| compound | symmetry | system | method | remark | principal ²⁷Al hyperfine coupling of smallest magnitude [MHz] | aluminum-27 A-tensor principal value ranked second by magnitude [MHz] | aluminum-27 A-tensor principal value with the largest magnitude [MHz] |
|---|---|---|---|---|---|---|---|
| wurtzite AlN | P6₃mc | Ga_Al-Ti_Al, charge 0, spin 1/2, about C1 symmetry, nucleus: Al with 4 N at 1.86 to 1.90 Å, 3.17 Å from the atom with the most spin | HSE06 | the isotropic part lacks core polarization | 13.4 | 14.0 | 17.2 |